{"compound": "hexagonal SnPtMo2S8 (tin platinum molybdenum sulfide)", "space_group": "P-6m2", "method": "r2SCAN+D3(BJ)", "volume [Å³ per atom]": 19.4}
{"compound": "tetragonal ordered Hf0.5Zr1.5Pd", "space_group": "P4mm", "method": "r2SCAN meta-GGA", "volume [Å³ per atom]": 19.8}
{"compound": "tetragonal In2Al2PAs3", "space_group": "P-4m2", "method": "DFT (PBEsol)", "remark": "without LO-TO splitting", "top optical phonon [cm⁻¹]": 366}
{"compound": "hexagonal CaRh3Sn2 intermetallic", "space_group": "P6mm", "method": "PET-OMat-S (machine-learned potential)", "shear modulus (Hill average) [GPa]": 54.15, "Young's modulus (Hill average) [GPa]": 137.9, "elastic constant C11 [GPa]": 153.2, "elastic constant C12 [GPa]": 59.77, "elastic constant C13 [GPa]": 70.19, "elastic constant C33 [GPa]": 220.9}